With r2SCAN meta-GGA, we obtain for an O atom (bonded to 2 In and 2 Zn; 3.74 Å from the defect) at an O vacancy holding two H (charge +2; as one H on metal and a hydroxyl; the missing O was bonded to 2 In and 2 Ga; nearest metals Ga at 1.8 Å, Ga at 2.2 Å, In at 2.4 Å, In at 2.5 Å and Zn at 3.5 Å) in a-InGaZnO (In:Ga:Zn = 4:2:3) (remark: such values missed their lab check; a learned potential made the glass) a quadrupole coupling C_Q of ¹⁷O of 3.01 MHz and a field-gradient asymmetry η of 0.38.

With ωB97M-V//PBE0-D3(BJ), we obtain for the gas-phase reaction RuH2(CO)4 → RuH(CO)4 + H (remark: not checked against measurements) a bond dissociation enthalpy at 298 K of 309.6 kJ/mol, a Gibbs energy of reaction at 298 K and 1 bar of 272 kJ/mol, a Gibbs energy of reaction at 500 K and 1 bar of 247 kJ/mol and a Gibbs energy of reaction at 700 K and 1 bar of 220 kJ/mol.

With r2SCAN+rVV10//rev-vdW-DF2, we obtain for the step from cyclo[C(CH2)CHCHCHCH]* and O* (initial state) to cyclo[C(CH2)CCHCHCH]* and OH* (final state) on the Pt(111) facet (remark: not checked against measurements) a reaction energy (each species adsorbed separately) of 0.87 eV.

With r2SCAN meta-GGA, we obtain for Y-doped wurtzite Al0.67Sc0.33N with Y on 16.7% of cation sites ((0001) film at +1% biaxial strain, one quasi-random Al24Sc16Y8N48 cell) (remark: not checked against measurements) a lattice constant a of 3.438 Å and a lattice constant c of 4.960 Å.

Calculations on the formation of V(SiH2Cl)Cl3 from VCl4 and SiH2 via gas-phase insertion with PW6B95-D3(BJ)//ωB97X-D3(BJ) (remark: the same calculation in ωB97M-V missed its lab check on transition metals' reaction enthalpies) yield a reaction enthalpy at 298 K of -218.6 kJ/mol.

Calculations on an O atom (bonded to 1 Ga and 3 Zn; 3.77 Å from the defect) at interstitial H (charge -1; as a hydroxyl; nearest metals Zn at 2.3 Å, Zn at 2.5 Å, In at 2.6 Å, In at 2.6 Å and Ga at 3.0 Å) in non-crystalline InGaZnO4 formed by cooling at 3 kelvin per picosecond with HSE06 on r2SCAN geometries (remark: such values missed their lab check; a learned potential made the glass; it may ionize in a larger cell; metals trap two of the electrons, and in HSE06 such forms are almost never as stable as charge +1) yield a quadrupole coupling C_Q of ¹⁷O of 3.12 MHz.

With HSE06 hybrid DFT, we obtain for an O atom (bonded to 2 Hf at 2.02 to 2.11 Å and 1 Zr at 2.12 Å; 0.6 Å into the amorphous Hf0.5Zr0.5O2 from the SiO2/Hf0.5Zr0.5O2 interface nearest the channel's upper face) in a stack of Hf0.5Zr0.5O2 on SiO2/Si(001) (remark: one small model of the interface) an intrinsic-atomic-orbital (IAO) charge of O (ground state) of -0.75 e.

Calculations on tungsten replacing calcium in α-CaF2 with HSE06 hybrid DFT (remark: a further charge may be stable) yield a lowest stable charge of 0.00 e.

Calculations on tungsten in an interstitial position in CuAu-ordered AlGaAs2 (an ordered alloy) with r2SCAN meta-GGA (remark: the spin is unsure; a lower state may be missing) yield a local moment on the W atom (charge +1, in its PAW sphere) of 0.68 μB.

Calculations on the capture of a free electron by vapor-phase GaH2(OH) with dissociation to GaH2⁻ + OH with r2SCAN-D4//ωB97X-D3(BJ) (remark: not checked against measurements) yield a thermochemical threshold energy at 0 K of 3.37 eV.

Calculations on the reaction N-H* + MoCl5 → N-MoCl4* + HCl (first ligand exchange) on β-Si3N4(0001) terminated with 6.0 NH2 and 6.0 NH groups per nm² (1.50 nm² cell) with r2SCAN+rVV10 (remark: not checked against measurements; includes a rearrangement after desorption; other bonds change too) yield a desorption energy of the gaseous product of -0.70 eV.

Calculations on the reaction O-H* + HfCp(NMe2)3 → O-Hf(C5H5)(NMe2)2* + HNMe2 (HfCp(NMe2)3 = (cyclopentadienyl)tris(dimethylamido)hafnium) at a full inhibitor layer of acetic acid (bound by AcOH + OH* → C2H3O2* + H2O; 3.4 per nm²) on amorphous SiO2 with 4.1 OH per nm² (1.45 nm² cell, gas at 10 Pa) with transition-state theory on rev-vdW-DF2//r2SCAN+rVV10 (remark: not checked against measurements; an unconfirmed saddle; one patch of a glass that a learned potential made; the slab has a lower form; with estimated vibrations) yield a Arrhenius activation energy of the reaction from the adsorbed state (250 °C) of 0.88 eV, a log10 of the rate constant of the reaction from the adsorbed state in s⁻¹ (250 °C) of 1.7, a log10 of the reverse rate constant in s⁻¹ (250 °C) of 12.5 and a log10 of the reaction probability per collision (250 °C) of -11.8.

With DD-PBE0 on HSE06 geometries, we obtain for a gallium vacancy in wurtzite GaN (charge 0, spin 3/2, about C3v symmetry, nucleus: Ga with 4 N at 1.91 to 1.97 Å, 1.91 Å from the atom with the most spin, mean of 3 alike) a quadrupole coupling eQVzz/h of ⁶⁹Ga of 10.3 MHz and a net spin on the atom (in its Voronoi cell) of -0.004 electrons.

With RPBE//r2SCAN+rVV10, we obtain for the reaction C4H9S* → C4H8 + SH* at a full inhibitor layer of butanethiol (bound by BuSH → C4H9S* + ½ H2; 6.1 per nm²) on bare Cu(111) surface (1.48 nm² cell) (remark: r2SCAN+rVV10 missed its lab check on layers' densities and losses; a higher saddle may lie on the way; its electronic state is in doubt) an activation barrier of 2.37 eV.

Calculations on the reaction Al(N(CH3)2)2(EtCp)* → Al(N(CH3)2)2* + (EtCp)* on Al/Co-terminated CoAl(110) with optB88-vdW//rev-vdW-DF2 (remark: the same calculation in rev-vdW-DF2 missed its lab check) yield an activation barrier from the adsorbed reactant of 0.41 eV and an energy of the transition state relative to the gas-phase reactant of -2.79 eV.

Calculations on gaseous MoCp2Br2 (name: dibromobis(cyclopentadienyl)molybdenum) with r2SCAN-D4//ωB97X-D3(BJ) (remark: not checked against measurements) yield a vertical ionization energy of 6.59 eV, an adiabatic ionization energy of 6.43 eV, a vertical electron affinity of 0.44 eV, an adiabatic electron affinity (the anion is in loosely held pieces) of 1.78 eV and an anion vertical detachment energy (the anion is in loosely held pieces) of 3.09 eV.

With harmonic transition-state theory on rev-vdW-DF2, we obtain for the dissociation of adsorbed CH3N(CH2)CH2CH2N(CH3)CH3 into adsorbed CH3N(CH3)CH2CH2NCH3 and CH2 on the Si-terminated CoSi2(111) surface (remark: this method missed its lab check on barriers) a log10 of the forward rate constant in s⁻¹ (200 °C) of 8.0, a log10 of the forward rate constant in s⁻¹ (300 °C) of 9.0, a log10 of the forward rate constant in s⁻¹ (400 °C) of 9.7 and a log10 of the backward rate constant in s⁻¹ (300 °C, per site at unit coverages) of 3.2.

Calculations on the etch step (*Si)(*SiH)2Si(OH) + H2O(g) → (*SiH)2Si(OH)2 + *SiH (H2O breaking the Si-Si back bond) on H-covered Si(110) with one adatom bound to each topmost Si (1.25 nm² cell) with r2SCAN+rVV10 yield a Si-O distance at the transition state (a bond that the reaction forms) of 1.83 Å, a Si-H distance at the transition state (a bond that the reaction forms) of 2.27 Å, a O-H distance at the transition state (a bond that the reaction breaks) of 1.00 Å and a Si-Si distance at the transition state (a bond that the reaction breaks) of 3.21 Å.

Calculations on the reaction O-H* + RuCpEt(CO)2 → O-RuEt(CO)2* + CpH (RuCpEt(CO)2 = dicarbonyl(cyclopentadienyl)(ethyl)ruthenium) on TiN(111) with a full monolayer of O at the next-layer N lattice sites and 1/3 ML H bonded to O (0.93 nm² cell, gas at 10 Pa) with transition-state theory on r2SCAN+rVV10 (remark: this method missed its lab check on sticking probabilities; from a constrained structure, not a true saddle; with estimated vibrations) yield a log10 of the net rate per site in s⁻¹, ignoring competing reactions (150 °C) of -11.6, a log10 of the net rate per site in s⁻¹, ignoring competing reactions (250 °C) of -9.9, a log10 of the net rate per site in s⁻¹, ignoring competing reactions (350 °C) of -8.7 and a log10 of the net rate per site in s⁻¹, ignoring competing reactions (450 °C) of -7.8.

Calculations on Hf vacancy in HfAl in Cmcm with r2SCAN + dilute-defect thermodynamics (remark: not checked against measurements) yield an effective formation energy at low temperature (stoichiometric crystal) of 3.04 eV.

With detailed balance with unit sticking on rev-vdW-DF2, we obtain for MoCl3 adsorbed on Si-terminated Mo3Si(110) (remark: this method missed its lab check on binding energies) a log10 of the desorption rate constant in s⁻¹ (200 °C) of -25.8, a log10 of the desorption rate constant in s⁻¹ (300 °C) of -18.1 and a log10 of the desorption rate constant in s⁻¹ (400 °C) of -12.8.

Calculations on the elementary step CH2NC* + O* → CHNC* + OH* on Ru(0001) with non-spin-polarized r2SCAN+rVV10//rev-vdW-DF2 in VASP (remark: the same calculation in rev-vdW-DF2 missed its lab check; these minima needn't be the lowest) yield a forward barrier from the local minimum just before the transition state of 1.153 eV and a reverse barrier from the local minimum just after the transition state of 1.110 eV.

With harmonic transition-state theory on optB88-vdW//rev-vdW-DF2, we obtain for the elementary step CH3CH2C(O)CHCHCHCHCH* + O* → CH3CH2C(O)CHCHCCHCH* + OH* on Mo(110) (remark: the same calculation in rev-vdW-DF2 missed its lab check on barriers) a log10 of the forward rate constant in s⁻¹ (200 °C, per site at unit coverages) of -1.3, a log10 of the forward rate constant in s⁻¹ (300 °C, per site at unit coverages) of 1.2, a log10 of the forward rate constant in s⁻¹ (400 °C, per site at unit coverages) of 3.0 and a log10 of the backward rate constant in s⁻¹ (300 °C, per site at unit coverages) of 6.6.

With LAK, we obtain for WHfSi in Pnma, No. 62 (r2SCAN structure, axes b < a < c) a ballistic conductance per area (across the (111) plane) of 0.320 ×10¹⁵ S/m².